{"compound": "beta-Ga2O3", "space_group": "C2/m", "system": "Al on Ga's site next to Mg on Ga's site, charge +1, spin 1, on the Ga site with 6 O at a mean 2.00 Å and the Ga site with 6 O at a mean 2.00 Å, about C1 symmetry, nucleus: Ga with 6 O at 1.93 to 2.11 Å, 2.11 Å from the atom with the most spin", "method": "DD-PBE0 on HSE06 geometries", "remark": "the isotropic part lacks core polarization", "A_iso(⁶⁹Ga) [MHz]": -19.0, "Ga-69 dipolar hyperfine constant A_dip (A∥ = A_iso + 2A_dip) [MHz]": 0.20}
{"compound": "gallium nitride", "system": "substitutional Mn on the Ga site neighboring substitutional S on the N site (Mn_Ga–S_N), charge +1, spin 2, about Cs symmetry, nucleus: Ga with 4 N at 1.92 to 1.97 Å, 2.87 Å from the atom with the most spin, mean of 2 alike", "method": "HSE06 hybrid DFT", "remark": "the isotropic part lacks core polarization", "A_iso(⁶⁹Ga) [MHz]": 12.1, "Ga-69 dipolar hyperfine constant A_dip (A∥ = A_iso + 2A_dip) [MHz]": 1.03}